Computed values

compound & symmetry & case & functional & lowest optical phonon at the zone centre (negative if imaginary) [cm⁻¹] & mean lattice thermal conductivity at 300 K [W/(m K)] & lattice thermal conductivity across the c axis at 300 K [W/(m K)] & lattice thermal conductivity along the c axis at 300 K [W/(m K)] & mean lattice thermal conductivity at 300 K with a single isotope of each element [W/(m K)] \\
\hline
Al$_2$GaInN$_4$ & P$\bar{4}$2m, tetragonal & at 5 GPa & r²SCAN & 164.6 & 103.4 & 112.4 & 85.44 & 106.0 \\